formula; space group; system; functional; remark; result
GdOH; R-3m; +3% biaxial strain in the (0001) plane, other dimensions held; PBEsol+SOC; -; "harmonic mean of the directional hole effective masses 0.782 m0; largest on-site spin moment 6.737 μB; maximum absolute local orbital moment 0.019 μB"
TlGaF6; R-3; +1.5% biaxial strain in the (0001) plane; HSE06; -; "computed minimum vertical band gap 4.914 eV; E_strained − E_unstrained -0.107 meV atom⁻¹; ⟨σ∥⟩ (tension positive) 0.357 GPa"
In4SiO8; C2/m; -; r2SCAN; doubtful; harmonic mean of the directional hole effective masses 6.888 m0
monoclinic V2Mo2O7; C2/m, No. 12; -; PET-OMat-S (machine-learned potential); "doubtful: it relaxed to a cell whose proportions differ from the given one's by over 8%; without LO-TO splitting"; highest optical phonon frequency at Γ 804 1/cm
tetragonal MnRh2In; P4/mmm, No. 123; -2% biaxial strain parallel to (001); WC; -; net magnetization 1.09 Bohr magnetons per atom
MgCdHg2Se4; P3m1; P3m1 order with 40% unlike pairs; SCAN+rVV10; -; computed band gap 0.17 eV
tetragonal PtCo4Al5; P4/m, No. 83; -; r2SCAN; doubtful; cell volume per atom 12.0 Å³/atom
cubic ScCu; Pm-3m, No. 221; in the ScAg lattice; PBEsol; -; "average DOS within approximately ±0.2 eV of the Fermi level 0.785 states/eV per atom; avg. Fermi velocity vF 4.421 10⁵ m/s; G_VRH 29.41 GPa; Young's modulus E in the Hill approximation 73.07 GPa; stiffness matrix element C11 81.82 GPa; stiffness matrix element C12 29.99 GPa"
Ca2Ga2O5; Ima2; +2.4% uniaxial strain along [010]; PET-OMAD-S (machine-learned potential); -; "E_strained − E_unstrained 3.646 meV atom⁻¹; stress along the uniaxial loading direction (positive for tension) 4.038 GPa"
tetragonal MnFe3Ni12; P4/mmm, No. 123; uniaxial strain ∥ [110]: +1%; TM; -; net magnetization 1.25 Bohr magnetons per atom
monoclinic ordered ScAl0.5In0.5S3; Cm, No. 8; -; rev-vdW-DF2; doubtful: the cells may differ in a second way, such as a distortion that only some of them made, so their differences needn't come from the stated change; computed minimum vertical band gap 1.601 eV
triclinic ordered Hf0.25Zr0.75Si2; P-1, No. 2; -; PET-MAD-S 1.6 (machine-learned potential); -; bulk modulus 125 GPa
orthorhombic Nb2MoO8; Cmm2, No. 35; -; PBEsol; -; computed band gap 1.29 eV
tetragonal ordered Hf2Mo0.5W0.5Pb; P4/mmm, No. 123; -; r2SCAN; -; "cell length a 4.988 Å; c-axis length 6.536 Å; density ρ 14.38 g cm⁻³; mean NN distance 2.944 Å; shortest bond length from Pb to its first coordination sphere 3.065 Å; maximum first-shell bond length around lead 3.527 Å"
tetragonal ordered Sn0.25Ge0.75S0.25Se0.75; I4mm, No. 107; -; r2SCAN; -; "photon energy at which the absorption coefficient reaches 10 μm⁻¹ 0.949 eV; reflectance R at λ = 589 nm 60.34 %; 589 nm refractive index 5.210; imaginary part of the refractive index at 589 nm 3.739; 193 nm refractive index 1.177; imaginary part of the refractive index at 193 nm 1.928"
orthorhombic ordered Ba0.5Sr0.5PtGe3; Amm2, No. 38; -; r2SCAN+SOC; -; cell volume per atom 21.1 Å³/atom